Simulation summary

| compound | symmetry | theory | result | expt. |
|---|---|---|---|---|
| hexagonal BaGeSi<sub>3</sub>O<sub>9</sub> | P-6c2, hexagonal | r²SCAN | crystal density 4.03 g/cm³; formation energy with respect to competing phases -17 meV per atom; cohesive energy (E<sub>coh</sub>) 6.12 eV per atom | - |
| cubic Nb<sub>3</sub>Sb<sub>2</sub>Te<sub>5</sub> | I-43m, cubic | r2SCAN+rVV10 | crystal density 8.06 g/cm³; formation energy with respect to competing phases -22 meV per atom; cohesive energy (E<sub>coh</sub>) 4.34 eV per atom | - |
| cubic Y2O3 | Ia-3 | r²SCAN | crystal density 5.02 g/cm³; formation energy with respect to competing phases -552 meV per atom; cohesive energy (E<sub>coh</sub>) 7.22 eV per atom | density 5.03 g/cm³ (cubic, X-ray density), cohesive energy 7.257 eV per atom (heats of formation) |
| Pt2Hf7N6 | P63/mmc | r²SCAN | crystal density 14.74 g/cm³; formation energy with respect to competing phases 116 meV per atom; cohesive energy (E<sub>coh</sub>) 7.30 eV per atom; DOS(E<sub>F</sub>) 0.30 per eV per atom | - |